Within DFT-r2SCAN, an O atom (bonded to 1 In and 2 Ga at 1.82 to 2.10 Å) in underdense amorphous InGaZnO4 of density 5.53 g/cm³ (defect-free, quenched sample 8) (remark: such values missed their lab check; a learned potential made the glass) is found to have a C_Q (e²qQ/h) of ¹⁷O of 5.53 MHz and an EFG tensor asymmetry of 0.46.